Simulation summary

We ran DFT-PBEsol on hexagonal V4InAlC2 (P-6m2) and found that its volume is 12 Å³ per atom.

We ran rVV10 on rock-salt magnesium selenide and found that its volume is 21 Å³ per atom.

We ran DFT-r2SCAN on Au3Sn (Pmmn) and found that its volume is 19 Å³ per atom.

When trigonal Hg4OTe3 (P3m1) is calculated with DFT-HSE06, the volume is 31 Å³ per atom.

When tetragonal B2AsN (P-4m2) is calculated with HISS, the volume is 9 Å³ per atom.

We ran MACE-MPA-0 (machine-learned potential) on orthorhombic TiNi2 (Cmcm) and found that its volume is 12 Å³ per atom.

When monoclinic SrH4O2BrCl (Cm) is calculated with DFT-r2SCAN, the volume is 18 Å³ per atom.

When rhombohedral Ca2BiBr (R-3m) (uniaxially strained by +1% along [0001]) is calculated with DFT-r2SCAN, the volume is 33 Å³ per atom.

We ran DFT-r2SCAN on orthorhombic AlBNP (Pmm2) (under biaxial strain of -1% in the (010) plane) and found that its volume is 11 Å³ per atom.

When rhombohedral In4Se3S (R3m) (uniaxially strained by -0.5% along [11-20]) is calculated with HSE06+D3(BJ), the volume is 27 Å³ per atom.

We ran DFT-r2SCAN on Mg2ZnO3 (I4/mmm) (+1.6% uniaxial strain along [001]) and found that its volume is 9 Å³ per atom.

When cubic cobalt monoaluminide (CoAl) (P213) is calculated with EAM (force field), the volume is 14 Å³ per atom.